Calculated properties

## reaction Hf(NH3)(Cp)* → Hf(NH2)(Cp)* + H* on Hf/N-terminated HfN(100)
rev-vdW-DF2 results
remark: this method puts whole depositions too far uphill
reaction energy (each species adsorbed separately): -1.89 eV